Formula & Space group & System & Functional & Remark & Result \\
\hline
tetragonal Sn3In5 & P4/mmm, tetragonal & - & DFT-PBEsol & - & density of states within about 0.4 eV of the Fermi level 0.466 states/eV per atom \\
Mo2SeTe3 & P2/m & sheet, 4 layers & rVV10 & - & cleavage energy 0.5 J/m² \\
orthorhombic AlY(001) slab & Cmcm, orthorhombic & 11.0 Å film & HSE12+SOC & doubtful: it includes the strain energy of another functional's geometry & surface energy 1.2 J/m² \\
TiCoSi & P4/nmm & neutral Ti-on-Si antisite, 24-atom cell & DFT-PBEsol & - & density of states within about 0.4 eV of the Fermi level 0.776 states/eV per atom \\
CdSnO2 & P21/m & (001) surface, 15.3 Å film & DFT-PBEsol & - & calculated band gap 1.1 eV \\
cubic InCoMn2 & F-43m, cubic & neutral vacant manganese site (Va(Mn)) (next to 4 Co and 4 Mn), 32-atom cell, from the pure elements & PET-OMat-S (machine-learned potential) & - & formation energy 1.4 eV \\
hexagonal Zn2CuY3Mg3(10-10) slab & P-62m, hexagonal & 6.4 Å film & HISS & - & work function 3.0 eV \\
rhombohedral NiCu4ZnSe8 & R3m, rhombohedral & - & PET-OMat-S (machine-learned potential) & - & formation energy -0.1 eV per atom \\
ZrCoGe & P4/nmm & - & vdW-DF2 & - & lowest optical phonon at the zone centre (negative if imaginary) 99.44 cm⁻¹ \\
HfVS4 & P-3m1 & neutral Hf-on-V antisite, 36-atom cell & HSE06+D3(BJ) & doubtful: the cells may differ in a second way, such as a distortion that only some of them made, so their differences needn't come from the stated change & density of states within about 0.4 eV of the Fermi level 0.043 states/eV per atom; net spin moment of the cell 5 μB; largest spin moment on one atom 1.188 μB \\
tetragonal Cd2Au4Ca(100) slab & I4/mmm, tetragonal & 7.1 Å film & HSE12 & doubtful & work function 4.2 eV \\
Cu2HgSiS4 & Pmn21 & Sn substituting for Si, 1 in 4 & DFT-HSE06 & - & substitution energy 1.1 eV \\
rhombohedral Pd2Ca3 & R-3, rhombohedral & neutral boron interstitial (B(i)), 30-atom cell, Pd-rich & DFT-r2SCAN & - & formation energy 1.2 eV \\
NiAgIn2 & Imm2 & (010) surface, 8.6 Å film & DFT-PBEsol & doubtful: the cells may differ in a second way, such as a distortion that only some of them made, so their differences needn't come from the stated change & work function 3.9 eV \\
GaAlPAs & P3m1 & Te substituting for P, 1 in 9 & DFT-r2SCAN & doubtful & substitution energy 1.5 eV \\
Ti2WAl & P4/mmm & (110) surface, 9.1 Å film & DFT-r2SCAN & - & work function 4.7 eV \\